First-principles data

* TaIr (P4/nmm): HSEsol DOS near E_F (about ±0.2 eV) 0.633 states/eV per atom, mean Fermi speed 5.449 10⁵ m/s
* Ru4IrCo (P3m1), -2.4% axial strain in the [11-20] direction: PBEsol DOS near E_F (about ±0.2 eV) 0.886 states/eV per atom, spin polarization around the Fermi energy -3.33 %, maximum local spin moment 1.233 Bohr magnetons, strain energy E_s 13.32 meV/atom, uniaxial stress (tension positive) -13.90 GPa